| Compound | Symmetry | Method | Remark | Heat of formation [eV per atom] |
|---|---|---|---|---|
| Ti2InSi | P4/mmm, no. 123 | r²SCAN | - | -0.4 |
| Zr3CN2 | P63/mmc | LAK | doubtful: it includes the strain energy of another functional's geometry | -1.4 |
| IrSnS4 | P2/m, no. 10 | HSE06+D3(BJ) | - | -0.6 |
| BaRh2Ge2 | I4/mmm, no. 139 | r2SCAN+rVV10 | doubtful: it includes the strain energy of another functional's geometry | -0.8 |
| NbNi5Pd3 | Imm2 | PBEsol | - | -0.2 |
| Ti3SSe3Te2 | P3m1, no. 156 | r2SCAN+D3(BJ) | - | -1.2 |
| MoPd2Cu | Fmmm, no. 69 | MACE-MPA-0 (machine-learned potential) | - | 0.0 |
| Mo3Hg | Pm-3n, no. 223 | PBEsol | - | 0.3 |
| RhCuAl6 | P-6m2, no. 187 | r²SCAN | - | -0.3 |
| CrPt4AuP | P4/mmm, no. 123 | PBEsol | - | -0.3 |
| Pb2BO3Br | P321, no. 150 | LAK | - | -2.0 |
| Sr2HfNbSe6 | P4/mmm, no. 123 | SOGGA | doubtful: it includes the strain energy of another functional's geometry | -1.2 |
| SrAgCl6 | R-3m, no. 166 | r²SCAN | - | -1.1 |
| TiNi6Sb | P4/mmm | PBEsol | - | -0.3 |
| Cr4MgGa | P4/nmm, no. 129 | PET-OMat-S (machine-learned potential) | not the ground state | 0.2 |
| PbHg2S3 | P3m1, no. 156 | r²SCAN | - | -0.3 |
| Sc3IrCuNiAl3 | P-62m, no. 189 | SOGGA | - | -0.6 |
| Co3AgCu3 | I4mm, no. 107 | PBEsol | - | 0.1 |
| Zr6RuIn2 | P-62m, no. 189 | SCAN | doubtful: it includes the strain energy of another functional's geometry | -0.4 |
| PdSn | P21/m, no. 11 | PBEsol | - | -0.5 |
| Sr3Ga2As4 | C2/m, no. 12 | AM05 | doubtful: it includes the strain energy of another functional's geometry | -0.9 |
| MgTaRuAu | F-43m, no. 216 | LDA | - | -0.1 |
| LaPb2BiO6 | R-3, no. 148 | LDA | doubtful: it includes the strain energy of another functional's geometry | -1.7 |
| Zr2SnB | R-3m, no. 166 | MACE-MPA-0 (machine-learned potential) | - | -0.6 |
| Na2TlAsO4 | I-42m | SevenNet-l3i5 (machine-learned potential) | - | -1.5 |
| Cu5Al6 | Immm, no. 71 | LDA | doubtful: it includes the strain energy of another functional's geometry | -0.2 |
| wolframite-type GaTaO4 | P2/c | WC | doubtful: it includes the strain energy of another functional's geometry | -2.5 |
| NbBi6O12 | R-3, no. 148 | LDA | doubtful: it includes the strain energy of another functional's geometry | -1.7 |
| Cu3Co4Ni5 | Pmm2 | PBEsol | - | 0.1 |
| CrZr2NbN4 | C2/m, no. 12 | PBEsol | - | -1.4 |
| NiPdSi | P4/nmm, no. 129 | RPA@r2SCAN | - | -0.6 |
| ZnFeCr3AlSe8 | R3m, no. 160 | vdW-DF2 | not the ground state; doubtful: it includes the strain energy of another functional's geometry | -0.5 |